Computed values

compound  case  method  remark  result
freestanding (011)-oriented Hf0.5Zr0.5O2 thin film 8 cation layers thick, cut from the ferroelectric orthorhombic Pca2_1 phase  1 × (H⁺ attached to the negative side, Cl⁻ to the positive side) per 37 Å² cell, Hf and Zr occupying alternate planes, polar along c  r²SCAN+rVV10  not checked against measurements  cation Bader charge averaged over cation layer 1 (layer 1 at the positive polar face) 2.60 e; cation Bader charge averaged over cation layer 2 (layer 1 at the positive polar face) 2.65 e; cation Bader charge averaged over cation layer 3 (layer 1 at the positive polar face) 2.66 e; cation Bader charge averaged over cation layer 4 (layer 1 at the positive polar face) 2.67 e; cation Bader charge averaged over cation layer 5 (layer 1 at the positive polar face) 2.67 e; cation Bader charge averaged over cation layer 6 (layer 1 at the positive polar face) 2.67 e
isolated AlN(0001) slab of 6 cation planes built from the P6_3mc wurtzite phase  2×2 in-plane cell, positive termination decorated with Cl⁻ and negative termination with H⁺, 3 of each per 33 Å²  r²SCAN+rVV10  not checked against measurements  cation Bader charge averaged over cation layer 1 (layer 1 at the positive polar face) 2.41 e; cation Bader charge averaged over cation layer 2 (layer 1 at the positive polar face) 2.41 e; cation Bader charge averaged over cation layer 3 (layer 1 at the positive polar face) 2.41 e; cation Bader charge averaged over cation layer 4 (layer 1 at the positive polar face) 2.41 e; cation Bader charge averaged over cation layer 5 (layer 1 at the positive polar face) 2.41 e; cation Bader charge averaged over cation layer 6 (layer 1 at the positive polar face) 2.41 e
free-standing ZrO2 slab (parent phase: tetragonal P42/nmc, orientation: (001), cation layers: 6)  orientation given for a 3.6 × 3.6 × 5.2 Å bulk cell, each surface carrying 4 adsorbed H2O per 26 Å²  r²SCAN+rVV10  not checked against measurements; it may have no barrier to the lower form; only metastable  mean Bader charge of the cations in cation layer 1, counted inward from the surface and averaged over the two faces 2.68 e; mean Bader charge of the cations in cation layer 2, counted inward from the surface and averaged over the two faces 2.69 e; mean Bader charge of the cations in cation layer 3, counted inward from the surface and averaged over the two faces 2.69 e
a free-standing (100) film of 8 cation layers cut from anatase (I41/amd) TiO2  2×1 cell, with 4 × (O replaced by 2 F) on each face per 72 Å² cell  r²SCAN+rVV10  not checked against measurements  mean Bader charge of the cations in cation layer 1, counted inward from the surface and averaged over the two faces 2.41 e; mean Bader charge of the cations in cation layer 2, counted inward from the surface and averaged over the two faces 2.37 e; mean Bader charge of the cations in cation layer 3, counted inward from the surface and averaged over the two faces 2.36 e; mean Bader charge of the cations in cation layer 4, counted inward from the surface and averaged over the two faces 2.36 e
a free-standing (111) film of 3 cation layers cut from polar orthorhombic (Pca21) HfO2  polar axis c, with 4 × (O replaced by 2 F) on each face per 45 Å² cell, faces named by its polarization as cut  r²SCAN+rVV10  not checked against measurements; the film left that phase as it relaxed, and what it became depends on the search  cation Bader charge averaged over cation layer 1 (layer 1 at the positive polar face) 2.72 e; cation Bader charge averaged over cation layer 2 (layer 1 at the positive polar face) 2.66 e; cation Bader charge averaged over cation layer 3 (layer 1 at the positive polar face) 2.74 e
freestanding corundum-type Ga2O3 (α phase, R-3c) nanosheet with (01-12) faces and a thickness of 8 cation layers  indexing cell: 5.0 × 5.0 × 13.4 Å, adsorbates: none  r²SCAN+rVV10  not checked against measurements  mean Bader charge of the cations in cation layer 1, counted inward from the surface and averaged over the two faces 1.92 e; mean Bader charge of the cations in cation layer 2, counted inward from the surface and averaged over the two faces 1.96 e; mean Bader charge of the cations in cation layer 3, counted inward from the surface and averaged over the two faces 1.98 e; mean Bader charge of the cations in cation layer 4, counted inward from the surface and averaged over the two faces 1.98 e
a free-standing (11-20) film of 4 cation layers cut from hexagonal (P-3m1) La2O3  indexed on a 3.9 × 3.9 × 6.1 Å cell, bare  r²SCAN+rVV10  not checked against measurements  mean Bader charge of the cations in cation layer 1, counted inward from the surface and averaged over the two faces 2.03 e; mean Bader charge of the cations in cation layer 2, counted inward from the surface and averaged over the two faces 2.09 e
free-standing (100)-cut slab of CaF₂-type CeO2 (Fm-3m) containing 5 cation planes  uncovered surfaces  r²SCAN+rVV10  not checked against measurements  mean Bader charge of the cations in cation layer 1, counted inward from the surface and averaged over the two faces 2.33 e; mean Bader charge of the cations in cation layer 2, counted inward from the surface and averaged over the two faces 2.38 e; mean Bader charge of the cations in cation layer 3, counted inward from the surface and averaged over the two faces 2.38 e